{"compound": "ordered ZnSe₀.₂₅S₀.₇₅", "space_group": "P4̄3m, #215", "system": "point defect La_Zn, an ordered alloy", "method": "DD-RSH-CAM", "remark": "less sure for a partly filled d or f shell; a charge may not be stable; the carriers may be the host's own; this method missed its lab check", "(1+/1−) level relative to the valence band maximum [eV]": 3.60, "(1+/1−) level's depth below the conduction band minimum [eV]": 0.11}